Relaxed structures from a DFT study of Mg on Zn's site at the Zn core of the 30° Shockley partial in ZnS (F-43m)

They can include metastable forms and reference structures, such as a clean host or a free molecule. Learned potentials proposed many of the starting structures, and made any amorphous part.

The defect in the dipole's cell (MgS288Zn287), relaxed in r2SCAN:
576
Lattice="20.4859 -18.6917 0.9476 19.2474 18.6917 -1.1336 0 0 15.2456" pbc="T T T"
Zn 12.672 9.663 -0.456
Zn 25.903 9.77 -0.525
S 12.7 12.02 -0.451
S 25.897 12.077 -0.487
S 21.556 5.834 -0.362
Zn 17.109 6.578 -0.363
Zn 23.733 6.641 -0.422
S 17.102 8.92 -0.398
S 23.715 8.958 -0.441
Zn 19.302 9.709 -0.393
S 19.317 12.044 -0.375
Zn 14.917 12.791 -0.384
Zn 21.521 12.845 -0.403
Zn 21.612 3.508 -0.278
S 21.555 15.175 -0.337
Zn 17.195 15.934 -0.294
S 24.022 -0.401 -0.076
Zn 19.607 0.387 -0.091
Zn 26.149 0.443 -0.108
Zn 12.993 0.328 -0.022
S 21.999 -3.502 0.091
Zn 17.557 -2.726 0.09
Zn 24.188 -2.74 0.116
S 15.39 -3.516 0.167
S 28.753 -3.44 0.208
Zn 28.739 -5.831 0.301
S 13.265 -6.65 0.357
Zn 11.035 -2.729 0.389
Zn 8.857 -5.833 0.555
S 35.462 -3.552 0.644
S 8.84 -3.539 0.639
Zn 30.999 -2.782 0.564
Zn 4.52 -2.705 0.743
S 31.181 -0.4 0.822
S 37.775 -0.415 0.762
Zn 35.611 0.382 0.811
S 4.583 -0.373 0.85
Zn 2.424 0.411 0.916
Zn 9.138 0.308 0.963
S 35.748 2.711 0.988
Zn 4.837 3.516 1.095
Zn 31.468 3.611 1.125
S 9.327 2.676 1.221
S 31.446 5.902 1.188
Zn 29.254 0.631 1.322
Zn 7.123 6.591 1.253
S 29.254 2.875 1.353
S 11.562 5.759 1.415
Zn 27.019 6.698 1.362
S 27.012 8.997 1.371
Zn 24.814 12.873 1.43
Zn 11.574 3.37 1.464
S 18.243 5.821 1.55
S 24.853 5.86 1.482
Zn 13.768 6.537 1.496
Zn 20.432 6.608 1.541
S 13.781 8.896 1.456
S 20.415 8.939 1.511
Zn 15.987 9.676 1.506
Zn 22.608 9.74 1.471
S 16.014 12.023 1.521
S 22.613 12.063 1.496
Zn 18.223 12.813 1.536
S 16.121 2.706 1.607
S 22.736 2.72 1.637
Zn 18.301 3.486 1.634
Zn 24.883 3.547 1.558
S 18.271 15.152 1.604
Zn 20.484 15.961 1.58
S 20.732 -0.398 1.829
S 27.323 -0.384 1.826
Zn 16.313 0.373 1.818
Zn 22.892 0.397 1.813
S 14.168 -0.411 1.887
S 23.085 -15.943 2.027
S 18.685 -3.506 2.004
S 25.357 -3.489 2.034
Zn 20.864 -2.73 1.985
Zn 18.712 -15.173 2.062
S 18.765 -12.842 2.13
S 25.376 -12.828 2.118
Zn 20.974 -12.053 2.102
S 20.988 -9.716 2.12
Zn 23.194 -8.944 2.126
S 16.555 -6.617 2.148
S 23.186 -6.6 2.089
Zn 18.742 -5.833 2.089
Zn 25.391 -5.845 2.125
Zn 27.564 -2.753 2.078
Zn 14.258 -2.728 2.068
Zn 14.412 -12.037 2.215
S 27.623 -9.736 2.191
Zn 16.585 -8.935 2.167
S 29.851 -6.611 2.226
S 14.392 -9.731 2.251
Zn 29.839 -8.986 2.281
Zn 12.158 -5.865 2.27
S 12.124 -3.58 2.258
Zn 9.97 -8.927 2.395
S 9.954 -6.628 2.444
Zn 32.078 -5.894 2.39
S 32.118 -3.528 2.464
Zn 34.359 -2.777 2.541
S 5.582 -3.504 2.635
Zn 7.797 -2.691 2.565
S 7.836 -0.386 2.749
S 34.484 -0.426 2.703
Zn 32.355 0.426 2.75
Zn 38.882 0.392 2.676
S 1.319 -0.392 2.814
Zn 5.707 0.408 2.76
Zn 34.699 3.523 2.904
S 5.931 2.748 3.001
S 32.483 2.736 3.01
Zn 8.203 3.436 3.111
Zn 30.348 6.685 3.109
S 8.221 5.809 3.166
Zn 28.116 3.643 3.271
S 28.141 5.928 3.254
Zn 10.448 6.541 3.303
S 10.456 8.916 3.252
Zn 25.902 9.771 3.287
S 25.897 12.077 3.325
S 12.766 2.667 3.412
S 14.913 5.798 3.412
S 21.555 5.835 3.449
Zn 17.11 6.576 3.449
Zn 23.732 6.641 3.39
S 17.104 8.918 3.414
S 23.714 8.959 3.371
Zn 12.671 9.669 3.351
Zn 19.304 9.707 3.419
S 12.696 12.028 3.35
S 19.32 12.042 3.437
Zn 14.914 12.792 3.424
Zn 21.523 12.845 3.409
S 26.007 2.747 3.468
Zn 14.954 3.449 3.492
Zn 21.611 3.509 3.534
S 21.558 15.174 3.475
Zn 17.186 15.933 3.513
S 19.441 2.716 3.553
S 10.933 -0.539 3.698
S 17.445 -0.4 3.739
S 24.023 -0.402 3.734
Zn 19.606 0.388 3.72
Zn 26.149 0.442 3.703
Zn 12.993 0.328 3.79
Zn 22 -15.167 3.937
S 22.005 -3.501 3.9
Zn 17.555 -2.726 3.901
Zn 24.196 -2.741 3.92
S 19.782 -15.964 3.962
S 22.063 -12.828 4.004
Zn 17.684 -12.052 4.042
Zn 24.282 -12.057 4.023
S 24.304 -9.709 4.035
Zn 19.882 -8.942 4.027
S 19.862 -6.61 3.996
S 26.526 -6.594 4.043
Zn 22.057 -5.84 3.988
S 15.388 -3.516 3.978
S 28.749 -3.446 4.023
S 15.479 -12.85 4.11
S 17.683 -9.726 4.067
Zn 26.52 -8.957 4.089
Zn 15.438 -5.831 4.056
Zn 28.738 -5.834 4.115
Zn 13.288 -8.951 4.166
S 13.264 -6.651 4.168
Zn 11.035 -2.729 4.201
S 11.079 -9.708 4.287
Zn 8.856 -5.833 4.366
S 35.448 -3.55 4.442
Zn 30.988 -2.781 4.354
S 8.84 -3.539 4.451
Zn 4.522 -2.705 4.555
S 31.176 -0.403 4.629
S 37.772 -0.415 4.573
Zn 35.606 0.38 4.621
S 4.584 -0.373 4.662
Zn 2.425 0.411 4.728
Zn 9.138 0.308 4.774
S 35.746 2.709 4.799
Zn 4.837 3.516 4.906
Zn 31.469 3.604 4.931
S 9.326 2.676 5.032
S 31.446 5.896 4.998
Zn 29.25 0.629 5.13
Zn 7.123 6.59 5.064
S 29.253 2.873 5.164
S 11.562 5.758 5.225
Zn 27.02 6.694 5.17
S 27.012 8.994 5.182
Zn 24.813 12.873 5.242
Zn 11.574 3.369 5.275
S 24.853 5.859 5.293
Zn 13.768 6.536 5.305
S 13.781 8.895 5.261
S 20.415 8.938 5.324
Zn 15.987 9.676 5.316
Zn 22.607 9.74 5.283
S 16.014 12.023 5.328
S 22.613 12.063 5.308
Zn 18.223 12.813 5.346
S 16.12 2.706 5.419
S 22.735 2.719 5.448
Zn 18.301 3.485 5.446
Zn 24.883 3.546 5.369
S 18.243 5.821 5.362
Zn 20.431 6.608 5.353
S 18.27 15.152 5.409
Zn 20.483 15.96 5.389
S 20.731 -0.399 5.639
S 27.321 -0.386 5.637
Zn 16.313 0.373 5.63
Zn 22.891 0.396 5.622
S 14.169 -0.412 5.699
S 23.085 -15.944 5.839
S 18.683 -3.507 5.813
S 25.354 -3.49 5.844
Zn 20.861 -2.73 5.79
Zn 18.709 -15.174 5.874
S 18.763 -12.844 5.941
S 25.376 -12.828 5.929
Zn 20.973 -12.054 5.913
S 20.987 -9.717 5.932
Zn 23.193 -8.946 5.937
S 23.185 -6.601 5.9
Zn 18.741 -5.834 5.899
Zn 25.389 -5.847 5.937
Zn 27.561 -2.756 5.889
Zn 14.259 -2.728 5.88
Zn 14.411 -12.039 6.026
S 27.623 -9.737 6.003
Zn 16.584 -8.936 5.978
S 16.554 -6.618 5.958
S 29.85 -6.614 6.038
S 14.391 -9.733 6.062
Zn 29.839 -8.989 6.092
Zn 12.158 -5.866 6.081
S 12.124 -3.581 6.07
Zn 9.969 -8.927 6.206
Zn 32.078 -5.895 6.196
S 32.116 -3.529 6.249
S 9.954 -6.629 6.255
Zn 34.357 -2.778 6.348
S 5.582 -3.504 6.448
Zn 7.797 -2.691 6.377
S 34.48 -0.428 6.515
Zn 38.881 0.392 6.486
S 1.318 -0.392 6.625
S 7.836 -0.386 6.56
Zn 5.707 0.407 6.572
Zn 32.351 0.423 6.559
Zn 34.697 3.522 6.715
S 5.931 2.747 6.813
S 32.481 2.733 6.82
Zn 8.203 3.434 6.923
Zn 30.347 6.684 6.917
S 8.221 5.806 6.977
Zn 28.115 3.642 7.082
S 28.141 5.926 7.064
Zn 10.447 6.538 7.114
S 10.456 8.912 7.063
Zn 25.902 9.77 7.097
S 25.897 12.077 7.136
S 12.765 2.667 7.223
S 14.912 5.8 7.224
Zn 23.732 6.64 7.201
S 17.102 8.92 7.226
S 23.714 8.958 7.183
Zn 12.672 9.661 7.158
Zn 19.302 9.708 7.231
S 12.7 12.017 7.151
S 19.317 12.043 7.249
Zn 14.915 12.791 7.232
Zn 21.521 12.845 7.221
S 26.006 2.746 7.279
Zn 14.953 3.451 7.303
Zn 21.611 3.508 7.346
S 21.555 5.834 7.261
Zn 17.108 6.578 7.261
S 21.555 15.175 7.286
Zn 17.192 15.933 7.32
S 19.442 2.715 7.365
S 10.934 -0.539 7.509
S 24.019 -0.402 7.543
Zn 19.607 0.387 7.532
Zn 26.146 0.441 7.513
S 17.446 -0.401 7.551
Zn 12.993 0.328 7.601
Zn 22 -15.168 7.748
S 21.994 -3.504 7.708
Zn 17.556 -2.727 7.713
Zn 24.18 -2.742 7.722
S 19.781 -15.965 7.772
S 22.063 -12.83 7.816
Zn 24.281 -12.059 7.834
S 24.302 -9.711 7.846
Zn 19.88 -8.944 7.838
S 19.859 -6.612 7.807
Zn 22.053 -5.842 7.798
S 15.389 -3.516 7.79
S 28.746 -3.447 7.832
S 15.478 -12.851 7.921
Zn 17.682 -12.053 7.854
S 17.681 -9.728 7.879
Zn 26.519 -8.959 7.9
S 26.524 -6.596 7.854
Zn 15.439 -5.831 7.867
Zn 28.737 -5.836 7.926
Zn 13.287 -8.952 7.977
S 13.264 -6.651 7.979
Zn 11.036 -2.729 8.012
S 11.079 -9.709 8.097
Zn 30.993 -2.791 8.145
Zn 8.856 -5.833 8.178
S 35.457 -3.552 8.243
S 8.84 -3.539 8.263
Zn 4.52 -2.705 8.367
S 31.177 -0.406 8.443
S 37.772 -0.415 8.383
Zn 35.605 0.379 8.431
S 4.583 -0.373 8.473
Zn 2.424 0.41 8.539
Zn 9.138 0.308 8.586
S 35.746 2.709 8.61
Zn 4.836 3.514 8.717
Zn 31.466 3.608 8.738
S 9.327 2.676 8.844
S 31.445 5.9 8.808
Zn 29.248 0.625 8.938
Zn 7.122 6.587 8.875
S 29.252 2.87 8.975
S 11.562 5.759 9.038
Zn 27.019 6.696 8.979
S 27.012 8.995 8.992
Zn 11.574 3.37 9.087
S 24.853 5.859 9.104
Zn 13.767 6.539 9.118
S 13.778 8.9 9.076
S 20.414 8.939 9.135
Zn 15.984 9.679 9.128
Zn 22.607 9.74 9.094
S 16.009 12.026 9.142
S 22.612 12.063 9.119
Zn 24.813 12.873 9.053
S 16.121 2.706 9.23
Zn 24.884 3.545 9.18
S 18.243 5.821 9.174
Zn 20.431 6.608 9.165
Zn 18.22 12.814 9.158
S 18.266 15.154 9.223
Zn 20.48 15.96 9.201
S 22.736 2.718 9.26
Zn 18.301 3.486 9.257
S 27.316 -0.388 9.445
Zn 16.314 0.373 9.442
Zn 22.892 0.395 9.435
S 14.169 -0.411 9.51
S 20.732 -0.4 9.452
S 18.684 -3.507 9.626
S 25.326 -3.497 9.647
Zn 20.863 -2.731 9.605
S 23.084 -15.945 9.65
Zn 18.709 -15.175 9.684
S 25.374 -12.83 9.74
Zn 20.971 -12.056 9.724
S 20.984 -9.719 9.743
Zn 23.19 -8.949 9.748
S 23.178 -6.606 9.711
Zn 25.381 -5.851 9.746
Zn 18.741 -5.834 9.711
Zn 27.524 -2.763 9.68
Zn 14.259 -2.728 9.692
S 18.762 -12.845 9.752
Zn 14.411 -12.038 9.837
S 27.621 -9.741 9.814
Zn 16.584 -8.936 9.789
S 16.554 -6.618 9.77
S 29.849 -6.619 9.849
S 14.391 -9.732 9.873
Zn 29.837 -8.994 9.902
Zn 12.159 -5.866 9.893
S 12.125 -3.581 9.881
Zn 9.97 -8.928 10.017
Zn 32.084 -5.912 9.996
S 32.144 -3.557 10.015
S 9.954 -6.629 10.066
Zn 34.368 -2.783 10.147
Zn 7.796 -2.691 10.188
S 5.582 -3.504 10.259
S 34.48 -0.429 10.325
Zn 38.88 0.391 10.297
S 1.317 -0.392 10.437
S 7.836 -0.386 10.372
Zn 5.707 0.408 10.384
Zn 32.36 0.445 10.361
Zn 34.702 3.528 10.525
S 5.931 2.747 10.624
S 32.485 2.75 10.627
Zn 8.203 3.435 10.735
Zn 30.349 6.685 10.73
S 8.221 5.807 10.79
Zn 28.113 3.648 10.889
S 28.141 5.932 10.874
Zn 10.448 6.54 10.926
S 10.456 8.915 10.876
Zn 25.902 9.77 10.909
S 25.897 12.077 10.947
S 12.766 2.667 11.035
S 14.912 5.801 11.035
Zn 23.733 6.64 11.012
S 17.102 8.92 11.037
S 23.715 8.958 10.994
Zn 12.67 9.67 10.975
Zn 19.302 9.709 11.042
S 12.692 12.031 10.974
Zn 14.911 12.796 11.047
Zn 21.521 12.845 11.032
S 26.007 2.746 11.09
Zn 14.953 3.451 11.115
S 21.556 5.834 11.072
Zn 17.108 6.578 11.072
S 19.316 12.044 11.06
S 21.555 15.175 11.097
Zn 17.184 15.934 11.134
S 19.442 2.715 11.176
Zn 21.612 3.508 11.157
S 10.933 -0.539 11.32
Zn 19.607 0.387 11.344
Zn 26.149 0.44 11.324
S 17.447 -0.4 11.362
S 24.022 -0.403 11.357
Zn 12.993 0.328 11.412
S 21.998 -3.503 11.523
Zn 17.557 -2.726 11.525
Zn 24.187 -2.742 11.543
S 19.78 -15.965 11.583
Zn 21.999 -15.17 11.559
S 22.06 -12.831 11.627
Zn 24.279 -12.063 11.645
Zn 19.881 -8.942 11.65
S 19.86 -6.611 11.619
Zn 22.054 -5.842 11.611
S 15.39 -3.516 11.601
S 28.66 -3.475 11.624
S 15.48 -12.846 11.732
Zn 17.684 -12.051 11.665
S 17.682 -9.726 11.69
S 24.297 -9.716 11.658
Zn 26.512 -8.97 11.711
S 26.507 -6.61 11.665
Zn 28.716 -5.858 11.731
Zn 15.439 -5.831 11.679
Zn 13.288 -8.951 11.788
S 13.265 -6.65 11.791
Zn 11.035 -2.729 11.823
S 11.079 -9.708 11.909
Zn 8.857 -5.833 11.989
Mg 30.973 -2.772 11.982
S 8.84 -3.539 12.074
S 35.445 -3.546 12.064
Zn 4.519 -2.706 12.178
S 37.771 -0.415 12.195
Zn 35.606 0.381 12.241
S 4.583 -0.373 12.284
S 31.186 -0.328 12.271
Zn 9.138 0.308 12.397
Zn 2.424 0.41 12.35
S 35.746 2.71 12.421
Zn 4.837 3.515 12.529
Zn 31.471 3.61 12.554
S 31.447 5.903 12.621
S 9.327 2.676 12.655
Zn 7.124 6.589 12.688
Zn 29.238 0.662 12.769
S 29.248 2.9 12.791
S 11.562 5.76 12.849
Zn 27.021 6.695 12.792
S 27.012 8.995 12.804
Zn 11.574 3.37 12.898
S 24.854 5.859 12.915
Zn 13.767 6.54 12.929
S 13.779 8.9 12.888
S 20.414 8.939 12.946
Zn 15.985 9.679 12.939
Zn 22.608 9.74 12.905
S 22.612 12.063 12.93
Zn 24.813 12.873 12.864
S 16.121 2.706 13.042
Zn 24.885 3.546 12.992
S 18.243 5.822 12.984
Zn 20.432 6.609 12.975
S 16.01 12.027 12.952
Zn 18.22 12.815 12.969
S 18.266 15.154 13.034
Zn 20.48 15.96 13.012
S 22.737 2.719 13.071
Zn 18.302 3.486 13.068
Zn 22.893 0.395 13.247
S 14.169 -0.411 13.321
S 20.733 -0.399 13.264
S 27.321 -0.383 13.26
Zn 16.313 0.373 13.253
S 18.685 -3.506 13.438
Zn 20.864 -2.73 13.418
S 23.084 -15.944 13.461
Zn 18.709 -15.175 13.496
Zn 20.972 -12.054 13.536
S 23.18 -6.603 13.524
Zn 18.742 -5.833 13.523
S 25.336 -3.492 13.474
Zn 27.538 -2.76 13.515
Zn 14.259 -2.728 13.503
S 18.763 -12.844 13.564
S 25.376 -12.829 13.552
Zn 14.413 -12.036 13.649
S 20.985 -9.718 13.555
S 27.623 -9.737 13.626
Zn 16.585 -8.934 13.601
Zn 23.191 -8.947 13.56
S 16.555 -6.616 13.582
Zn 25.384 -5.849 13.561
S 14.392 -9.73 13.685
Zn 29.839 -8.987 13.715
S 29.851 -6.609 13.658
Zn 12.159 -5.865 13.704
S 12.125 -3.58 13.693
Zn 9.97 -8.927 13.829
Zn 32.087 -5.901 13.835
S 9.954 -6.629 13.878
S 32.16 -3.544 13.949
Zn 34.382 -2.776 13.991
Zn 7.796 -2.691 14
S 5.582 -3.504 14.07
S 34.488 -0.424 14.141
Zn 38.881 0.392 14.109
S 1.318 -0.392 14.248
S 7.836 -0.386 14.183
Zn 5.707 0.408 14.195
Zn 32.367 0.449 14.201
Zn 34.704 3.529 14.338
S 5.931 2.747 14.436
S 32.485 2.753 14.448
Zn 8.203 3.435 14.546
Zn 30.35 6.686 14.542
S 8.221 5.808 14.601
Zn 28.112 3.654 14.712
S 28.141 5.936 14.69
Zn 10.447 6.541 14.737
S 10.456 8.916 14.687
S 12.766 2.668 14.846
S 14.912 5.801 14.846
S 26.007 2.748 14.904
Zn 14.953 3.451 14.926
S 19.442 2.715 14.987
S 10.933 -0.538 15.132
S 17.447 -0.4 15.173
S 19.781 -15.964 15.395
Zn 22 -15.167 15.371
S 22.063 -12.828 15.438
S 19.861 -6.61 15.431
Zn 22.055 -5.84 15.423
S 15.481 -12.845 15.544
Zn 24.282 -12.057 15.457
Zn 17.685 -12.05 15.477
S 17.683 -9.725 15.502
S 24.304 -9.709 15.469
Zn 26.521 -8.957 15.522
Zn 19.882 -8.941 15.461
S 26.527 -6.593 15.476
Zn 15.439 -5.83 15.49
Zn 13.288 -8.95 15.6
S 11.08 -9.707 15.721
